| crystal | space group | system | theory | remark | result |
|---|---|---|---|---|---|
| Hg2PbSeTe2 | I4/mmm | - | GGA-PBEsol | - | formation enthalpy -0.2 eV per atom |
| C8H8ClNO6 | P-1 | - | HSE06+D3 | - | conduction-band effective mass 2.89 m_0 |
| intermetallic PtCu3Al6 | P3m1 | - | r²SCAN | - | a-axis length 4.157 Å; cell parameter along the c axis 10.01 Å; calculated density 6.072 g/cc; average nearest-neighbor distance 2.463 Å; shortest Al nearest-neighbour distance 2.417 Å; distance from Al to its farthest first-shell neighbor 3.032 Å |
| ZrScP4 | P6/mmm | - | PET-OMAD-S (machine-learned potential) | without LO-TO splitting | highest Γ-point phonon frequency 240 cm-1 |
| SrMg2AlGe | I4mm | - | PET-MAD-S 1.6 (machine-learned potential) | - | lowest optical-branch frequency at the BZ center (negative for an imaginary mode) 57.86 cm-1 |
| CS2 | Pnma | - | DD-RSH-CAM | - | calculated Eg 5.9 eV |
| intermetallic AgCu2In5 | Cm | -2.4% biaxial strain in the (001) plane, other dimensions held | LDA | - | calculated Eg 0.0 eV |
| BaTiP2 (barium titanium phosphide) | R-3m | on the lattice of BaHfP2 | r²SCAN | - | bulk modulus 55 GPa |
| MgLaIrGe2 (magnesium lanthanum iridium germanide) | F222 | F222 order | optPBE-vdW | - | density of states within about 0.4 eV of the Fermi energy 0.489 states/eV per atom |
| intermetallic BaPd2Ga | R-3m | -1.5% biaxial strain in the (0001) plane, other dimensions held | r²SCAN | - | average nearest-neighbor distance 2.761 Å; distance from Ba to its farthest first-shell neighbor 3.760 Å |
| B2 GaIr | - | - | WC | doubtful: it includes the strain energy of another functional's geometry | energy relative to the Pnma phase -106.3 meV atom⁻¹ |
| intermetallic TiZr6Bi | P3 | - | HSE06 | doubtful: it includes the strain energy of another functional's geometry | formation enthalpy -0.1 eV per atom |
| Sr3RuFe2O9 | P-3m1 | - | r²SCAN | - | magnetization M 0.8 Bohr magnetons per atom |
| intermetallic Au3Cd4 | I4/mmm | - | r²SCAN | - | density of states within about 0.2 eV of the Fermi energy 0.304 states/eV per atom |
| H6VO3F3 | R3m | - | GGA-PBEsol | - | magnetization M 0.2 Bohr magnetons per atom |
| TiCo4Ge3 (titanium cobalt germanide) | I4/mmm | at 9 GPa | r²SCAN | - | magnetization M 0.5 Bohr magnetons per atom |
| CGeSi3 | Imm2 | - | r²SCAN | - | formation enthalpy 0.2 eV per atom |
| Mn2GeI6 | P-31m | - | vdW-DF-C09 | - | magnetization M 1.1 Bohr magnetons per atom |
| AlIn3NAs3 | P3m1 | -1.2% biaxial strain in the (0001) plane | r²SCAN | - | a-axis length 3.994 Å; cell parameter along the c axis 13.44 Å; calculated density 5.459 g/cc; average nearest-neighbor distance 2.393 Å; distance from In to its farthest first-shell neighbor 2.659 Å; strain perpendicular to the (0001) plane 0.808 % |
| intermetallic Gd3Pb7 | Cmmm | on the lattice of Gd3Sn7 | HSEsol | - | calculated Eg 0.0 eV |
| GeSi5 | P2/c | - | HSE06 | doubtful | conduction-band effective mass 0.31 m_0 |
| C20H12As4S4 | C2/c | - | HSE06+D3(BJ) | - | calculated Eg (direct) 1.563 eV; harmonic mean of the directional hole effective masses 2.669 m_0; G_VRH 4.07 GPa; E_VRH 10.67 GPa; Poisson's ratio from the Hill-averaged bulk and shear moduli 0.311 |
| ScIn2Al2Sb5 (scandium indium aluminum antimonide) | R3m | - | HSE06 | - | calculated Eg (direct) 1.021 eV |
| Pb2Mg2P3As | C2 | - | PET-MAD-S 1.6 (machine-learned potential) | without LO-TO splitting | highest Γ-point phonon frequency 351 cm-1 |
| HfV5 | Cmmm | - | r²SCAN | - | average volume per atom 15 A^3/atom |
| Ga3In3Sb2As4 | P3m1 | - | PET-MAD-S 1.6 (machine-learned potential) | - | bulk modulus 52 GPa |
| C18H16Cl2N4O2Te2 | P-1 | - | r2SCAN+rVV10 | - | harmonic mean of the directional hole effective masses 2.076 m_0 |
| Ti2SnSiO8 | Imm2 | - | r²SCAN | - | calculated density 5.038 g/cc; average nearest-neighbor distance 1.864 Å; a-axis length 6.410 Å; cell length b 6.421 Å; cell parameter along the c axis 5.934 Å; average of the 6 shortest interatomic distances from the Ti site 1.967 Å |
| Au3Cu | Pm-3m | +2% biaxial strain in the (110) plane | r²SCAN | - | calculated density 16.53 g/cc; average nearest-neighbor distance 2.774 Å; shortest Cu nearest-neighbour distance 2.774 Å; distance from Cu to its farthest first-shell neighbor 2.895 Å; strain perpendicular to the (110) plane -2.237 % |
| Fe5PtPd4 | Cmmm | - | EAM (force field) | - | G_VRH 56.17 GPa; E_VRH 152.3 GPa; Poisson's ratio from the Hill-averaged bulk and shear moduli 0.356; longitudinal sound velocity vl (polycrystalline) 4.716 km s⁻¹; polycrystalline transverse sound velocity 2.229 km s⁻¹; elastic-constant Debye temperature TD 315.8 K |
| AuCd-type PtMo | - | +0.5% uniaxial strain along [100] | HSE06 | - | average volume per atom 15 A^3/atom |
| intermetallic TaNiCo2 | P4/mmm | - | PBEsol+SOC | - | magnetization M 0.2 Bohr magnetons per atom |